First-principles data

When a defect pair of W at the Hf position and Mg at the Hf position (W_Hf–Mg_Hf) in monoclinic hafnium oxide (charge -2, spin 1, about C1 symmetry, nucleus: Hf with 7 O at 2.04 to 2.25 Å, 3.42 Å from the atom with the most spin) is calculated with PBEsol on HSE06 geometries (remark: hardly checked against measurements for such a metal; the isotropic part lacks core polarization), the isotropic hyperfine coupling constant of ¹⁷⁷Hf is 9.46 MHz and the ¹⁷⁷Hf anisotropic hyperfine parameter b (A∥ = a + 2b) is 0.27 MHz.